| Crystal | Case | Method | Remark | Result |
|---|---|---|---|---|
| silicon monovacancy near the interface of HfO2 with the (001) face of silicon | 0.3 Å into the Si from interface 1, the upper (001) face of Si against HfO2, at a site bonded to 2 O + 2 Si | HSE06 hybrid DFT | one site in one model; this method missed its lab check | isotropic Si-29 hyperfine coupling constant of the atom with the largest spin density, charge state -3 -456.4 MHz |
| an extra Rh atom in amorphous Si3N4 | mean over cells' lowest sites | HSE06 on r2SCAN geometries | not checked against measurements; a learned potential made the glass; the guest binds to a flaw of the glass in some cells | ε(2+/+) − E_v 0.66 eV; ε(+/0) − E_v 1.94 eV; ε(0/-) − E_v 2.13 eV |
| gas-phase dissociative electron attachment e⁻ + SnCl4(OMe2) → SnCl3(OMe2) + Cl⁻ | - | r2SCAN-D4//ωB97X-D3(BJ) | not checked against measurements | reaction threshold energy from thermochemistry at 0 K -0.21 eV |
| phosphosilicate glass with one P to eight Si (modelled as Si32P4O74) | one CO2 molecule, at one cell's bottleneck, in a ring of 7 Si, 1 P and 8 O atoms, centred 2.04 Å from the nearest atom of the undisturbed glass, closest contact C to O 2.48 Å | transition-state theory on r2SCAN+rVV10 | not checked against measurements; the glass is a bond-switching model; may hold only below about 10^4 Pa; uncertain by an order of magnitude or more; a real film may be far more permeable | decadic logarithm of the gas permeability coefficient in mol·m⁻¹·s⁻¹·Pa⁻¹ for that cell at infinite dilution and 25 °C -32.7 |